crystal; system; functional; remark; EB(Mo 3d5/2) (EF = 0, calibrated to one experimental line) [eV]; Mo 3d5/2 binding energy shift relative to the substrate peak [eV]
Mo(110)-(2×1) with 0.5 ML of O in threefold hollow sites; "surface Mo atom (bonded to O and 10 Mo, and to Cl of the adsorbate; 1.1 Å below the adsorbate-free surface's top heavy atom) beside intact adsorbed AlMe2Cl, coverage 0.89 × 10¹⁴ cm⁻²"; RPBE ΔSCF on r²SCAN+rVV10 geometries; "its lab check passed, but had no case like this; at best metastable, as a reacted form is lower"; 228.14; 0.24